Computed values

| Crystal | Symmetry | Functional | Remark | Highest-frequency Γ mode without LO–TO splitting [cm⁻¹] |
|---|---|---|---|---|
| ordered Ga₀.₂₅Al₀.₇₅P₀.₇₅Sb₀.₂₅ | R3m, no. 160 | MACE-MPA-0 (machine-learned potential) | without LO-TO splitting | 390 |
| ZrRuFePb | F-43m | SevenNet-0 (machine-learned potential) | without LO-TO splitting | 155 |